Calculated properties

H2O2 adsorbed on the α-cristobalite SiO2 (101) surface with 2.4 OSiMe3 nm⁻² and 2.4 OH nm⁻², undissociated, 0.61 molecules/nm² / HSE06-D3//r²SCAN+rVV10 (remark: not checked against measurements; one of several forms of this termination; at best metastable, as a reacted form is lower in r2SCAN+rVV10) / adsorption energy (negative if bound): -0.74 eV